Computed values

Within r2SCAN+rVV10, Fe replacing W (FeW) in 2H-tungsten diselenide (remark: this charge state isn't settled) is found to have a d_min(Fe–Se), q = 0 of 2.41 Å and a magnitude of the Fe displacement from its lattice site for defect charge 0 of 0.12 Å.